Simulation summary

crystal	system	theory	remark	segregation energy from an interstitial site in bulk Ru (negative if bound) [eV]
hydrogen at the (10-13)[1-210] symmetric tilt grain boundary in hcp ruthenium	energetically preferred interstitial position, 0.67 nm² of boundary area per solute atom	r2SCAN	this method missed its lab check	-0.24